{"compound": "freestanding (112)-oriented tetragonal Hf0.5Zr0.5O2 (P42/nmc) thin film with a thickness of 8 cation layers", "system": "indices based on a 3.6 × 3.6 × 5.2 Å unit cell, alternating Hf/Zr layers, 1 substitution(s) of 2 F for one O per 37 Å² on each side", "method": "r²SCAN+rVV10", "remark": "not checked against measurements; it may have no barrier to the lower form; only metastable", "mean cation Bader charge in cation layer 1 (counted from the face with the higher vacuum level) [e]": 2.68, "mean cation Bader charge in cation layer 2 (counted from the face with the higher vacuum level) [e]": 2.66, "mean cation Bader charge in cation layer 3 (counted from the face with the higher vacuum level) [e]": 2.68, "mean cation Bader charge in cation layer 4 (counted from the face with the higher vacuum level) [e]": 2.68, "mean cation Bader charge in cation layer 5 (counted from the face with the higher vacuum level) [e]": 2.67, "mean cation Bader charge in cation layer 6 (counted from the face with the higher vacuum level) [e]": 2.69}